DFT results

formula  space group  system  method  remark  result  expt.
ZrSiCSn  No. 31  -  MACE-MPA-0 (machine-learned potential)  -  lowest optical phonon frequency at Γ (imaginary shown as negative) 50.24 cm^-1  -
Pb2AsVO6  No. 25  -  SevenNet-0 (machine-learned potential)  doubtful: it relaxed to a cell whose proportions differ from the given one's by over 8%  lowest optical phonon frequency at Γ (imaginary shown as negative) -229.5 cm^-1  -
Zn7S4Se3  No. 160  29% unlike-species pairs, R3m ordering  PET-MAD-S 1.6 (machine-learned potential)  -  lowest optical phonon frequency at Γ (imaginary shown as negative) 32.76 cm^-1  -
Li2BiNbO6  R-3  -  PET-OMAD-S (machine-learned potential)  -  lowest optical phonon frequency at Γ (imaginary shown as negative) 122.6 cm^-1  -
ThFe2  Fd-3m  -  PET-OMat-S (machine-learned potential)  -  lowest optical phonon frequency at Γ (imaginary shown as negative) 106.2 cm^-1  -
MoWO6  No. 99  at 3 GPa  DFT-PBEsol  -  lowest optical phonon frequency at Γ (imaginary shown as negative) -357.7 cm^-1  -
1T-hafnium diselenide  -  -1% (0001) biaxial strain  PBE+D3(BJ)  -  lowest optical phonon frequency at Γ (imaginary shown as negative) 98.32 cm^-1  -
rhombohedral aluminum carbide  -  -1.5% (0001) biaxial strain  DFT-PBE  -  lowest optical phonon frequency at Γ (imaginary shown as negative) 167.1 cm^-1  -
AlGaTi2  No. 123  +2.25% (001) biaxial strain  MACE-MPA-0 (machine-learned potential)  -  lowest optical phonon frequency at Γ (imaginary shown as negative) 144.1 cm^-1  -
ScAgSn2O6  I-42m  -  PET-OMat-S (machine-learned potential)  -  lowest optical phonon frequency at Γ (imaginary shown as negative) -261.5 cm^-1  -
InSc2YN4  No. 119  +1% (001) biaxial strain  DFT-PBE  -  lowest optical phonon frequency at Γ (imaginary shown as negative) 104.2 cm^-1  -
nickel phosphorus trisulfide (NiPS3)  -  two-dimensional (2D) nanosheet  PET-OMAD-S (machine-learned potential)  -  lowest optical phonon frequency at Γ (imaginary shown as negative) 71.37 cm^-1  -
CuCdO2  No. 123  -  DFT-PBE  -  lowest optical phonon frequency at Γ (imaginary shown as negative) -181.3 cm^-1  -
InAl  R-3m  -  optB88-vdW  -  lowest optical phonon frequency at Γ (imaginary shown as negative) 38.09 cm^-1  -
Cu2NiCo  No. 156  -  EAM (force field)  -  lowest optical phonon frequency at Γ (imaginary shown as negative) 43.06 cm^-1  -
Si2CGe  No. 156  -1.2% [0001] uniaxial strain  DFT-PBEsol  -  lowest optical phonon frequency at Γ (imaginary shown as negative) 96.00 cm^-1  -
Ta2ScRb2O8  No. 123  -  MACE-MPA-0 (machine-learned potential)  -  lowest optical phonon frequency at Γ (imaginary shown as negative) -298.8 cm^-1  -
YSc2N3  I4/mmm  -  DFT (r2SCAN)  doubtful: two programs disagree under PBEsol  lowest optical phonon frequency at Γ (imaginary shown as negative) 119.9 cm^-1  -
GaInSSe  No. 156  +3.6% (0001) biaxial strain  MACE-MPA-0+D3(BJ) (machine-learned potential)  -  lowest optical phonon frequency at Γ (imaginary shown as negative) 20.91 cm^-1  -
elpasolite CLYC  -  +1% [110] uniaxial strain  DFT-PBEsol  -  lowest optical phonon frequency at Γ (imaginary shown as negative) 38.48 cm^-1; average electronic part of the relative permittivity 3.058; long-wavelength refractive index n_∞ averaged over polarisation directions 1.749  unstrained Cs2LiYCl6 (Fm-3m): refractive index 1.81 (at 305 nm)
GeS  -  sheet, -0.75% uniaxial strain along a shortest lattice vector  DFT-PBE  -  lowest optical phonon frequency at Γ (imaginary shown as negative) 88.70 cm^-1  -
SiSn  No. 216  uniaxial strain ∥ [111]: +2%, transverse dimensions constant  GFN1-xTB (tight binding)  -  lowest optical phonon frequency at Γ (imaginary shown as negative) 349.8 cm^-1  -
marcasite-type FeP2  Pnnm  +4.5% biaxial strain in the (001) plane  DFT-PBE  -  lowest optical phonon frequency at Γ (imaginary shown as negative) 194.9 cm^-1  -
B1 cesium fluoride  -  (001) in-plane biaxial strain of +3%, no out-of-plane cell relaxation  DFT (r2SCAN)  -  lowest optical phonon frequency at Γ (imaginary shown as negative) 93.21 cm^-1  -